Calculated properties

Y3Zr7Ir4 (C2/m, monoclinic)
functional: r2SCAN
Drude plasma frequency: 2.11 eV
r.m.s. Fermi speed: 2.10 ×10⁵ m/s
interconnect figure of merit ρλ: 24.7 ×10⁻¹⁶ Ω m²
lowest plasma frequency ωp: 1.74 eV
highest plasma frequency ωp in any direction: 2.47 eV
ρλ product along the best axis: 18.0 ×10⁻¹⁶ Ω m²

SmRh3Si2 (P6/mmm)
functional: r2SCAN
Drude plasma frequency: 5.02 eV
r.m.s. Fermi speed: 8.24 ×10⁵ m/s
interconnect figure of merit ρλ: 16.8 ×10⁻¹⁶ Ω m²
lowest plasma frequency ωp: 2.90 eV
highest plasma frequency ωp in any direction: 7.67 eV
ρλ product along the best axis: 7.85 ×10⁻¹⁶ Ω m²

Nb2RhAu (P4/mmm, tetragonal)
functional: r2SCAN
Drude plasma frequency: 6.07 eV
r.m.s. Fermi speed: 6.12 ×10⁵ m/s
interconnect figure of merit ρλ: 8.68 ×10⁻¹⁶ Ω m²
lowest plasma frequency ωp: 5.90 eV
highest plasma frequency ωp in any direction: 6.15 eV
ρλ product along the best axis: 8.44 ×10⁻¹⁶ Ω m²

Mg2Au2Sb (P4/mbm)
functional: r2SCAN
Drude plasma frequency: 6.72 eV
r.m.s. Fermi speed: 10.5 ×10⁵ m/s
interconnect figure of merit ρλ: 12.6 ×10⁻¹⁶ Ω m²
lowest plasma frequency ωp: 5.80 eV
highest plasma frequency ωp in any direction: 8.26 eV
ρλ product along the best axis: 8.79 ×10⁻¹⁶ Ω m²

AcNiSbH (P3m1, trigonal)
functional: r2SCAN
Drude plasma frequency: 3.71 eV
r.m.s. Fermi speed: 4.81 ×10⁵ m/s
interconnect figure of merit ρλ: 18.1 ×10⁻¹⁶ Ω m²
lowest plasma frequency ωp: 3.50 eV
highest plasma frequency ωp in any direction: 4.09 eV
ρλ product along the best axis: 15.0 ×10⁻¹⁶ Ω m²

ZrNiSb (P-6m2)
functional: r2SCAN
Drude plasma frequency: 3.92 eV
r.m.s. Fermi speed: 3.79 ×10⁵ m/s
interconnect figure of merit ρλ: 12.9 ×10⁻¹⁶ Ω m²
lowest plasma frequency ωp: 3.71 eV
highest plasma frequency ωp in any direction: 4.32 eV
ρλ product along the best axis: 9.90 ×10⁻¹⁶ Ω m²

YFeSn2 (P-1, triclinic)
functional: r2SCAN
Drude plasma frequency: 1.50 eV
r.m.s. Fermi speed: 2.82 ×10⁵ m/s
interconnect figure of merit ρλ: 68.6 ×10⁻¹⁶ Ω m²
lowest plasma frequency ωp: 1.17 eV
highest plasma frequency ωp in any direction: 1.89 eV
ρλ product along the best axis: 47.5 ×10⁻¹⁶ Ω m²

Ba2Zn3Al4Sn (P-4m2)
functional: r2SCAN
Drude plasma frequency: 4.16 eV
r.m.s. Fermi speed: 6.63 ×10⁵ m/s
interconnect figure of merit ρλ: 20.2 ×10⁻¹⁶ Ω m²
lowest plasma frequency ωp: 2.83 eV
highest plasma frequency ωp in any direction: 4.69 eV
ρλ product along the best axis: 16.4 ×10⁻¹⁶ Ω m²

C22H16AgN2O8S8 (P-1, triclinic)
functional: r²SCAN+rVV10
Drude plasma frequency: 0.89 eV
r.m.s. Fermi speed: 2.45 ×10⁵ m/s
interconnect figure of merit ρλ: 157 ×10⁻¹⁶ Ω m²
lowest plasma frequency ωp: 0.11 eV
highest plasma frequency ωp in any direction: 1.32 eV
ρλ product along the best axis: 77.6 ×10⁻¹⁶ Ω m²

RhIn6Sb2 (P-62m, hexagonal)
functional: r²SCAN+rVV10
Drude plasma frequency: 4.63 eV
r.m.s. Fermi speed: 7.63 ×10⁵ m/s
interconnect figure of merit ρλ: 18.2 ×10⁻¹⁶ Ω m²
lowest plasma frequency ωp: 4.52 eV
highest plasma frequency ωp in any direction: 4.83 eV
ρλ product along the best axis: 16.7 ×10⁻¹⁶ Ω m²

Sr3Al2Si4 (C2/m, monoclinic)
functional: r2SCAN
Drude plasma frequency: 0.89 eV
r.m.s. Fermi speed: 3.76 ×10⁵ m/s
interconnect figure of merit ρλ: 252 ×10⁻¹⁶ Ω m²
lowest plasma frequency ωp: 0.56 eV
highest plasma frequency ωp in any direction: 1.17 eV
ρλ product along the best axis: 170 ×10⁻¹⁶ Ω m²

Ti5Rh6Ga (Immm, orthorhombic)
functional: r2SCAN
Drude plasma frequency: 3.32 eV
r.m.s. Fermi speed: 3.08 ×10⁵ m/s
interconnect figure of merit ρλ: 15.8 ×10⁻¹⁶ Ω m²
lowest plasma frequency ωp: 1.74 eV
highest plasma frequency ωp in any direction: 4.84 eV
ρλ product along the best axis: 8.22 ×10⁻¹⁶ Ω m²